Crystal, Space group, Case, Functional, Remark, Result
Si, C2/m, "(110) surface, 10.2 Å film, hydrogen-capped", DFT-PBEsol, -, ionization potential 4.8 eV
NiCuAl3, P3m1, "Ag substituting for Ni, 1 in 6", PET-OMat-S (machine-learned potential), -, substitution energy 1.9 eV
O4TiW, I-4m2, -, DFT-PBE, -, density of electronic states g(E) within roughly 0.2 eV on either side of the Fermi level 0.333 states/eV per atom
BrMoTe4, P-1, -, r2SCAN+rVV10, -, cell volume per atom 31 A^3/atom
LiN3Si2, Cmc2_1, "(110) facet, slab thickness = 4.6 Å", DFT-PBE, -, ionization potential 5.2 eV
Sr2HfZrO6, I4/m, -, optB88-vdW, -, effective mass of electrons 0.66 m₀
SSb4Se3Te2, Cm, "free-standing 2D crystal, 1 layer thick", rev-vdW-DF2, -, directionally averaged hole effective mass (harmonic mean) 0.504 m₀
Al3Hg2InSe8, C2, -, HSE06@PBE, -, calculated band gap Eg 2.1 eV
WMo, -, "(001) film, about 10 Å thick ({211} on the underlying cubic axes), with V for the outermost W", DFT-PBE, -, density of electronic states g(E) within roughly 0.2 eV on either side of the Fermi level 0.890 states/eV per atom
NiSc, P4/mmm, at a (001) biaxial strain of +3%, DFT-PBEsol, -, length of lattice vector a 3.218 Å
AlBi3Ga2, P3m1, "neutral Al vacancy defect, 24-atom supercell", DFT-PBE, doubtful, density of electronic states g(E) within roughly 0.4 eV on either side of the Fermi level 0.363 states/eV per atom
Li2MgO4Zr, I-4m2, "(100) facet, slab thickness = 10.5 Å", r2SCAN+D3(BJ)-ATM, -, electron affinity 1.8 eV
Ge3Si3C2, P3m1, "neutral C vacancy (next to 3 Ge and 1 Si), 32-atom cell", GFN1-xTB (tight binding), -, density of electronic states g(E) within roughly 0.4 eV on either side of the Fermi level 0.233 states/eV per atom
CSi5, I-4m2, "(100) facet, hydrogen-terminated film, 7.1 Å thick", DFT-PBE, doubtful: it includes the strain energy of another functional's geometry, E_surf with the bulk solid and H2 molecules as reference states -0.418 J/m^2
CSi5Sn4, P1, -, DFT-PBE, -, length of lattice vector a 3.970 Å; unit-cell parameter b 5.677 Å; c-axis lattice parameter 10.77 Å; theoretical density 4.516 g/cm3; mean nearest-neighbor separation 2.307 Å; mean bond length at the C site for 4-fold coordination 2.121 Å
GeN4Si2, P2_1/m, "(010) facet, slab thickness = 7.4 Å", DFT-PBEsol, -, ionization potential 5.9 eV
ordered In0.2Ga0.8Sb, Cm, "substitutional Al impurity at the Ga site (site 2 of 4), 1 in every 12 substituted", DFT-PBEsol, -, substitution energy 0.0 eV
GeSb2SeTe3, R3m, -, rev-vdW-DF2, doubtful: the gap is so narrow that the bands may be inverted, effective mass of electrons 0.12 m₀
Ge4Pd3Pt, Cmc2_1, -, PET-OMat-S (machine-learned potential), -, incompressibility 127 GPa
HfSe2Te2Ti, P2/m, "substitutional I impurity at the Se site, 1 in every 8 substituted", PBE+D3(BJ), -, substitution energy 0.2 eV
Ge2Th, Cmmm, "substitutional Ba impurity at the Th site, dopant: Ba, 25%", DFT-r2SCAN, -, density of electronic states g(E) within roughly 0.4 eV on either side of the Fermi level 0.418 states/eV per atom
CGeSi2, P-4m2, -, DFT-PBEsol, -, density of electronic states g(E) within roughly 0.4 eV on either side of the Fermi level 0.201 states/eV per atom; maximum phonon frequency at Γ (simulation cell) 610.3 cm⁻¹
PdAu4, C2/m, -, EAM (force field), -, incompressibility 172 GPa
ordered MoS0.75Se1.25, Pm, -, rev-vdW-DF2, -, mean bond length at the Se site for 3-fold coordination 2.536 Å
Mg4Se3Te5Zn4, Pm, -, DFT-PBE, -, mean bond length at the Se site for 4-fold coordination 2.570 Å; mean bond length at the Te site for 4-fold coordination 2.740 Å
Hf2O18PbSi6Sr, P312, -, DFT-r2SCAN, -, theoretical density 4.827 g/cm3; mean nearest-neighbor separation 1.725 Å; length of lattice vector a 6.625 Å; c-axis lattice parameter 10.03 Å; mean bond length at the Pb site for 6-fold coordination 2.659 Å; mean bond length at the Sr site for 6-fold coordination 2.646 Å
AlN, F-43m, "(110) surface, 9.3 Å film", r2SCAN+D3(BJ), doubtful: it includes the strain energy of another functional's geometry, surface energy σ 2.8 J/m^2
HfTe2, P-3m1, "free-standing 2D crystal, 2L", PBE+D3(BJ), -, density of electronic states g(E) within roughly 0.2 eV on either side of the Fermi level 0.275 states/eV per atom
Ca2O6PbTi, I4/m, -, LDA+U, -, effective mass of electrons 0.41 m₀
GeSn2Si3N8, Pm, -, DFT-r2SCAN, -, Voigt–Reuss–Hill shear modulus 70.73 GPa; E_VRH 188.2 GPa; maximum phonon frequency at Γ (simulation cell) 1014 cm⁻¹; polycrystalline Poisson's ratio ν (Hill average) 0.331; HV (empirical estimate) 10.68 GPa; polycrystalline longitudinal sound velocity 7.653 km s⁻¹
ordered Hf0.75Zr0.25O2, P2/m, "neutral Hf vacancy defect (site 2 of 2), 24-atom supercell", TPSS, -, total spin magnetic moment of the cell 3.999 μ_B; highest spin moment of any atom 0.587 μ_B
BaGeMn, P4/nmm, "(100) facet, slab thickness = 9.9 Å", DFT-r2SCAN, doubtful: this method may have relaxed the cell to another structure than the given one, electron work function 2.5 eV